Calculated properties

## Al₃CuNi₂(1 1 0) surface [P4/mmm, No. 123], 6.1 Å thick
LDA results
density of states within about 0.2 eV of the Fermi energy: 0.433 states/eV per atom

## W₂NbTaS₈ [P3m1, No. 156], neutral interstitial lithium atom (Liᵢ), periodic cell with 36 atoms
HSE06 results
density of states within about 0.4 eV of the Fermi energy: 0.356 states/eV per atom